crystal & space group & method & cell parameter a [Å] & unit-cell parameter b [Å] & c-axis length [Å] & cell angle beta (conventional cell) [°] \\
\hline
SrCr2F10 & C2 & PBE+U & 9.435 & 6.922 & 7.570 & 116.1 \\